Calculated properties

Calculations on MgYPd4 in F-43m with r²SCAN (remark: without LO-TO splitting) yield a top optical phonon of 289 cm⁻¹.

Calculations on SrAu in R-3m with HSE06 (remark: without LO-TO splitting) yield a top optical phonon of 124 cm⁻¹.

Calculations on Ca8SnGeP2 in I4/mmm, #139 (3 GPa) with LDA (remark: without LO-TO splitting) yield a top optical phonon of 253 cm⁻¹.

With r²SCAN, we obtain for rhombohedral Ni3C (uniaxially strained by +1% along [11-20]) (remark: without LO-TO splitting) a top optical phonon of 687 cm⁻¹.

Calculations on NiGe in Pmmn, #59 with HSE06 (remark: without LO-TO splitting) yield a top optical phonon of 251 cm⁻¹.

With GGA-PBEsol, we obtain for Li2TlAs in Fm-3m, #225 (remark: without LO-TO splitting) a top optical phonon of 273 cm⁻¹.

Calculations on Lu2WO6 in I-42m with HSE06 (remark: without LO-TO splitting) yield a top optical phonon of 1016 cm⁻¹.

With GGA-PBEsol, we obtain for EuAg3Ga in I4mm, #107 (remark: without LO-TO splitting) a top optical phonon of 203 cm⁻¹.